Calculated properties

binary-encounter-Bethe (BEB) theory on G0W0 levels//ωB97X-D3(BJ) run on gaseous SbCl2(OiPr), name: dichloro(isopropoxo)antimony (remark: not checked against measurements) finished: k_ion (Maxwellian electrons, kBT = 2 eV) = 4e-16 m³/s, k_ion (Maxwellian electrons, kBT = 3 eV) = 3.8e-15 m³/s, k_ion (Maxwellian electrons, kBT = 5 eV) = 2.7e-14 m³/s, k_ion (Maxwellian electrons, kBT = 10 eV) = 1.5e-13 m³/s
r2SCAN+rVV10 run on GaN(10-10) with OH singly capping each uppermost Ga and H singly capping each uppermost N, at an adsorbed HF loading of 4.1 per nm², periodic surface cell, 0.99 nm² in area (remark: a rebuilt layer, which a real surface needn't reach; from a provisional projection) finished: back-bond strength as mean ICOHP before modification, Ga–N bonds that stay intact at surface Ga bonding to 2 added F = -5.52 eV, ⟨ICOHP⟩ of intact Ga–N backbonds, after modification, surface Ga with 2 added F = -5.08 eV